DFT results

r2SCAN meta-GGA predicts that Ti5Si3B (space group P63/mcm) has a net magnetic moment μ of 0.00 μB per atom.

r2SCAN+U predicts that Mn3Cr2Ge3O12 garnet has a net magnetic moment μ of 1.05 μB per atom. In the lab, it shows a saturation moment per atom of 0.51 μB (garnet, extrapolated to 0 K; not saturated at 60 kOe).

HSEsol predicts that InSbTe3 (space group R3m) has a net magnetic moment μ of 0.00 μB per atom.

optB86b-vdW predicts that La4Ir (space group I41/amd) has a net magnetic moment μ of 0.00 μB per atom.

r2SCAN meta-GGA predicts that Li2Pd3Pt (space group C2/m) has a net magnetic moment μ of 0.00 μB per atom.

r2SCAN meta-GGA predicts that SrPd2Zn9 (space group I41/amd) has a net magnetic moment μ of 0.00 μB per atom.

rev-vdW-DF2 predicts that Ti5Al2CN2 (space group R-3m) has a net magnetic moment μ of 0.00 μB per atom.

r2SCAN meta-GGA predicts that BaPdAs (space group P-6m2) has a net magnetic moment μ of 0.00 μB per atom.

r2SCAN meta-GGA predicts that Cd3InO4 (space group I-42m) has a net magnetic moment μ of 0.00 μB per atom.

HSE06 hybrid DFT predicts that Pb2TeO5 (space group C2/c) has a net magnetic moment μ of 0.00 μB per atom.

r2SCAN+rVV10 gives ZrTi2Bi (space group P42/mmc) a net magnetic moment μ of 0.00 μB per atom.

r2SCAN meta-GGA gives Ruddlesden–Popper NaLaTiO4 a net magnetic moment μ of 0.00 μB per atom.

r2SCAN meta-GGA gives Sc4O4SeS2 (space group Amm2) a net magnetic moment μ of 0.00 μB per atom.

r2SCAN+rVV10 gives ZrPdSn (space group F-43m) a net magnetic moment μ of 0.00 μB per atom.

r2SCAN+rVV10 predicts that AgAlSnS4 (space group I-4) has a net magnetic moment μ of 0.00 μB per atom.

r2SCAN+rVV10 predicts that Mn2FeO5 (space group Cmcm) has a net magnetic moment μ of 0.25 μB per atom.